| compound | symmetry | system | functional | result |
|---|---|---|---|---|
| Sb3TeS2 | P-3m1 | - | r2SCAN+D4 | ΔEf -0.16 eV atom⁻¹ |
| SrSm2O4 | Fd-3m | - | DFT-r2SCAN | static dielectric constant ε0 14.7 |
| HfSiTe | P4/nmm | - | optB86b-vdW | magnetic moment 0.00 μB per atom |
| ZrSnO4 | Cmmm | (100) surface | r2SCAN+rVV10 | ionisation energy 7.68 eV |